{"compound": "zinc-blende AsGa", "system": "As-on-Ga antisite, in its lowest form at each charge", "method": "r²SCAN", "isotropic principal value of the elastic dipole (positive if it expands the crystal) (charge 0) [eV]": 5.2}